{"compound": "half-Heusler YNiBi", "system": "+2% biaxial strain in the (001) plane", "method": "WC", "lowest optical-branch frequency at the BZ center (negative for an imaginary mode) [cm-1]": 137.3}
{"compound": "NbMo6", "space_group": "Fmmm, orthorhombic", "method": "HSE06", "ΔE_f [eV atom⁻¹]": -0.02}
{"compound": "CsBiSSe", "space_group": "R3m, rhombohedral", "system": "-1.6% biaxial strain in the (0001) plane", "method": "r²SCAN+SOC", "V/N [Å³/atom]": 32.0}
{"compound": "PbMgSn3Se2Te3", "space_group": "Amm2", "system": "-0.5% biaxial strain in the (001) plane", "method": "r²SCAN", "V/N [Å³/atom]": 29.7}
{"compound": "ReNb2S3Se3", "space_group": "P3m1, trigonal", "method": "r²SCAN+D3(BJ)", "average DOS within approximately ±0.2 eV of the Fermi level [states/eV per atom]": 0.876}
{"compound": "Zr5Al2Si3", "space_group": "R-3m, rhombohedral", "method": "HSE06", "ΔE_f [eV atom⁻¹]": -0.51}
{"compound": "ZnHgSSe", "space_group": "P3m1, trigonal", "system": "-1.5% biaxial strain in the (10-10) plane", "method": "evGW0@r²SCAN", "theoretical bandgap [eV]": 1.22}
{"compound": "Sr2UMgO6", "space_group": "Fm-3m, cubic", "method": "GGA-PBEsol", "density ρ [g/cm3]": 6.439, "mean nearest-neighbour distance [Å]": 2.213, "unit cell dimension a [Å]": 8.195, "average of the 6 shortest interatomic distances from the Mg site [Å]": 2.039}